Computed values

With HSE06-D3(BJ)//r2SCAN+rVV10, we obtain for the etch step Br2(g) → 2 Br (each on 1 Ge) (Br2 breaking its Br-Br bond) on bare p(2×2)-reconstructed Ge(100) surface (buckled dimers) (simulation box with 1.28 nm² in-plane area) (remark: its k-points omit Γ, so the gap may be too wide) a calculated gap of the thin slab with its surface states (before the step) of 0.75 eV, a highest occupied level of the slab (before the step, relative to vacuum) of -5.09 eV, a lowest unoccupied level of the slab (before the step, relative to vacuum) of -4.34 eV and a calculated gap of the thin slab with its surface states (with the products adsorbed) of 0.84 eV.